First-principles data

DD-PBE0 on HSE06 geometries run on HfO2 in Pca21, Mg on Hf's site next to Sc on Hf's site, charge 0, spin 1/2, about C1 symmetry, nucleus: Sc with 6 O at 2.02 to 2.26 Å, part of the defect, 4.17 Å from the atom with the most spin (remark: a lower, rearranged state exists; the electron may be partly the host's own) finished: net spin on the atom (in its Voronoi cell) = 0.000 electrons
HSE06 hybrid DFT run on diamond cubic Si in Fd-3m, Au on Si's site next to interstitial Fe, charge -1, spin 2, about Cs symmetry, nucleus: Si with 3 Si at 2.33 to 2.34 Å, 1 Au at 2.41 Å and 1 Fe at 2.88 Å, 2.88 Å from the atom with the most spin (remark: the ground state is unsure) finished: net spin on the atom (in its Voronoi cell) = 0.033 electrons, net s spin on the atom (in its PAW sphere) = 0.005 electrons, net p spin on the atom (in its PAW sphere) = 0.009 electrons, net d spin on the atom (in its PAW sphere) = 0.003 electrons